Al-doped polar orthorhombic ZrO2 (Pca2₁) with Al on 6.25% of cation sites and charge-compensating vacancies on 1.56% of O sites, 0% biaxially strained (001) film, disorder represented by a single Zr30Al2O63 SQS, concerted polarization flip, polar and spacer layers exchanging roles; r²SCAN+rVV10; mean travel of the anions relative to the cations: 0.420 Å; effective charge of an anion over its travel: -1.98 e
CO⁺ + MnI(CO)4 + 2e⁻ fragmentation channel of gas-phase MnI(CO)5 under electron impact; B2GP-PLYP-D3(BJ)//ωB97X-D3(BJ) (remark: not checked against measurements); thermochemical threshold energy at 0 K: 15.53 eV
CuAl2 [I4/mcm], C bound to the Al vacancy; r²SCAN+rVV10 on rescaled r²SCAN geometries (remark: not checked against measurements); log10 of the vacancies per host atom needed to trap half of the C (100 °C): -4.0; log10 of the vacancies per host atom needed to trap half of the C (400 °C): -2.6; log10 of the vacancies per host atom needed to trap half of the C (800 °C): -1.9
reaction Si(OH)3-OAl(OH)2(H2O) + H2O assisted by H3PO4 (aqueous Si–O cleavage, Al silicate cluster model), 3 additional explicit water molecules, 1 M etchant, associative pathway, not the lowest path found; ωB97M-V/C-PCM//B3LYP-D4 (remark: this method missed its lab check; the metal has fewer neighbors than in many solids, so may react far more easily than its film; the metal may hold too few waters; forms with a further bridge, which can be much lower, were left out); Gibbs energy barrier at 25 °C (largest rise from the reactants or any minimum reached first): 88.6 kJ/mol